With GGA-PBEsol, we obtain for Ag incorporated on the Pd sublattice (Ag_Pd) in orthorhombic Mg-Pd-Zn compound Mg5PdZn2 (Fmmm) (1-in-4 replacement) a ⟨d⟩ from the doped site to its 10 NNs of 2.957 Å and a lattice volume change on a per-atom basis of 1.169 %.
Calculations on a neutral C antisite on the N site (C_N) in rhombohedral AgNCO (R-3) (24-atom supercell) with vdW-DF-cx yield a calculated largest energy gap near the Fermi level of 2.190 eV and a calculated gap between the highest occupied and lowest unoccupied levels of 0.051 eV.
With r2SCAN-L, we obtain for Sc substituting for Zr in ZrPd6In (P4/mmm) (1 in 4) (remark: doubtful: the average over energy may be far from the value at the Fermi level itself, and can even change the other way) a density of states N(E) averaged over approximately E_F ± 0.4 eV of 0.502 states/eV per atom.
With HISS, we obtain for hexagonal Mg-Rh-Cu-In compound Mg3RhCu2In3(10-10) surface (P-62m) (t_film = 19.7 Å) a calculated band gap of 0.00 eV.
With LDA, we obtain for trigonal In2Al2AsSb3(11-20) surface (P3m1) (t_film = 6.6 Å) an IP of 5.11 eV.
Calculations on tetragonal ordered Hf0.8Ti0.2C(100) surface (I4/m) (t_film = 10.8 Å) with GGA-PBEsol yield a surface energy γ of 2.69 J m⁻².
With r²SCAN, we obtain for Co incorporated on the Si sublattice (Co_Si) (site 2 of 7) in triclinic ordered Ge3.5Si3.5C (P1) (1-in-14 replacement) an energy of substitution of 0.87 eV.
Calculations on monoclinic Fe-Co-Ni-Pd compound Fe2Co5Ni2Pd3 (C2/m) with HSE (remark: doubtful: the cells may be in different spin or electronic states, so their differences needn't come from the stated change) yield a density of states N(E) averaged over approximately E_F ± 0.4 eV of 0.373 states/eV per atom and a degree of spin polarisation around E_F of -46.90 %.
Calculations on a neutral Ar interstitial in Nb4AlGeC2 (P-6m2) (32-atom cell, from the pure elements) with PET-MAD-S 1.6 (machine-learned potential) yield a ΔE_f of 7.98 eV.
Calculations on orthorhombic Ba-Pd-Al compound BaPd2Al5(010) surface (Immm) (t_film = 11.0 Å) with BEEF-vdW (remark: doubtful: it includes the strain energy of another functional's geometry) yield a surface energy γ of 1.17 J m⁻².
Measurements on undoped As2Te3 (amorphous) find an optical gap of 0.82 eV (298 K, Tauc extrapolation, optical absorption). Calculations on Br incorporated on the Te sublattice (Br_Te) (6-fold site) in rhombohedral As2Te3 (1-in-21 replacement) with HSE06+D3(BJ) yield a calculated largest energy gap near the Fermi level of 0.239 eV and a calculated gap between the highest occupied and lowest unoccupied levels of 0.000 eV.
Calculations on ThTlTe2Br (P21/m) with HSE yield a calculated band gap of 1.98 eV.
Calculations on a 2D form of rhombohedral ZrBrCl (R3m) (2L) with BEEF-vdW yield a hole conductivity effective mass (directional harmonic mean) of 0.476 m0.
Calculations on a (010)-oriented surface of orthorhombic Ca2ZrO4 (calcium zirconium oxide) (Pbam) (t_film = 4.9 Å) with SCAN+rVV10 yield a CBM depth below vacuum of 1.38 eV.
With HSE12s, we obtain for a 2D form of monoclinic Zr4SnSe10 (zirconium tin selenide) (C2/m) (1-layer) a CBM depth below vacuum of 5.33 eV.
Calculations on Br incorporated on the O sublattice (Br_O) in zircon-type GdVO4 (1-in-24 replacement) with r²SCAN yield an energy of substitution of 4.30 eV.
Calculations on a neutral Te antisite on the Ti site (Te_Ti) in cubic Ti3Te (titanium telluride) (Pm-3n) (titanium-rich, 32 atoms/cell) with r2SCAN+SOC yield a ΔE_f of 2.10 eV.
With HSE, we obtain for Ga incorporated on the Bi sublattice (Ga_Bi) in tetragonal Bi2O2Se (I4/mmm) (dopant: Ga, 10%) a calculated largest energy gap near the Fermi level of 1.328 eV and a calculated gap between the highest occupied and lowest unoccupied levels of 1.328 eV.
Calculations on the (010) surface of NiV2O6 (Amm2) (5.3 Å film) with GGA-PBEsol yield an IP of 7.15 eV.
With optB88-vdW, we obtain for a neutral Sr self-interstitial (Sr_i) in orthorhombic Sr4PtPd5P6 (strontium platinum palladium phosphide) (Immm) (32-atom supercell) a density of states N(E) averaged over approximately E_F ± 0.4 eV of 0.337 states/eV per atom.
Calculations on the neutral Sc vacancy (V_Sc) in L21 ScNi2Ga (32-atom supercell) with optPBE-vdW yield a density of states N(E) averaged over approximately E_F ± 0.4 eV of 0.743 states/eV per atom.
Calculations on a neutral Cr antisite on the Pd site (Cr_Pd) in L12 CrPd3 (Pm-3m) (32-atom supercell) with GGA-PBEsol yield a density of states N(E) averaged over approximately E_F ± 0.4 eV of 1.077 states/eV per atom, a degree of spin polarisation around E_F of 6.83 %, a M_tot per cell of 3.044 μB and a largest on-site spin moment of 3.103 μB.
With r²SCAN, we obtain for a neutral Te antisite on the Zn site (Te_Zn) (next to 4 Te) in orthorhombic ordered ZnSe0.5Te0.5 (Pmm2) (24-atom simulation cell, with respect to the elemental phases) a ΔE_f of 3.39 eV.
With r²SCAN, we obtain for a (001)-oriented surface of orthorhombic Lu2TiO5 (lutetium titanium oxide) (Cmcm) (t_film = 10.3 Å) a CBM depth below vacuum of 1.17 eV.